Computed values

Task: estimate the r2SCAN ΔSCF on r2SCAN+rVV10 geometries result for an F atom (in FN; bonded to N, and to Mg of the surface) of reacted NF3 (split into FN (on Mg and O) and 2 × F (on Mg)) on bare MgO(100) surface (adsorbate coverage of 0.71 per nm²) (remark: not checked against measurements; other products may be lower).
Answer: F 1s CLS in the initial-state approximation, relative to F bonded to N in isolated NF$_3$ molecules -2.64 eV

Q: What does r2SCAN ΔSCF on r2SCAN+rVV10 geometries give for an F atom (in F5W; bonded to W; accepting an H bond from O; one of 4 alike) of the adsorbed product of the step O-H* + WF6 → O-WF5* + HF on hydroxylated wurtzite ZnO(10-10) (OH_t 3.0 nm⁻², OH_br 3.0 nm⁻², H$_2$O 3.0 nm⁻²) (adsorbate coverage of 0.75 per nm²) (remark: not checked against measurements; the product may have lower forms)?
A: The F 1s CLS in the initial-state approximation, relative to F bonded to W in isolated WF$_6$ molecules is -1.68 eV.

Q: What does r2SCAN ΔSCF on r2SCAN+rVV10 geometries give for an F atom (in F5W; bonded to W; F-W 1.89 Å) of the adsorbed product of the step S-H* + WF6 → S-WF5* + HF on Ge(100)-(2×1), with one SH and one H on each dimer, and every SH on the same side of the row (coverage 0.78 per nm²) (remark: not checked against measurements; the product may have lower forms)?
A: The F 1s CLS in the initial-state approximation, relative to F bonded to W in isolated WF$_6$ molecules is -1.60 eV.